DFT results

compound	theory	remark	ΔEr (each adsorbed species calculated separately) [eV]
SiH3Cl* → SiH3* + Cl* on the Si-terminated (10-11) surface of hexagonal MoSi2	rev-vdW-DF2	not checked against measurements	-1.02
decomposition of surface-bound Rh(C2H5)(CO)2 to surface-bound Rh(C2H4)(CO)2 and hydrogen adatom on Rh(111)	RPBE//rev-vdW-DF2	this method puts whole depositions too far uphill	-0.38